First-principles data

The (001) surface of MnFe2Ge2 (Pmma) (ending in FeGe over 2 Mn and, on the other side, ending in Ge over 2 Fe) was studied in r2SCAN, where its average surface energy of the two slab faces equals 1.50 J/m² and its isotropic part of the mean tensile surface stress equals 0.7 N/m.